DFT results

According to DFT (r2SCAN), Ge2 Pd7 Sn1 [I4/mmm] has a plasma frequency of 5.24 eV, a rms Fermi velocity of 7.72 ×10⁵ m/s, a resistivity times mean free path of 14.2 ×10⁻¹⁶ Ω m², a lowest plasma frequency of 5.07 eV, a highest plasma frequency of 5.56 eV and a resistivity times mean free path along best axis of 12.2 ×10⁻¹⁶ Ω m².
According to DFT (r2SCAN), Mo4 Nb4 Ta3 [C2/m] has a states at the Fermi level of 0.86 per eV per atom.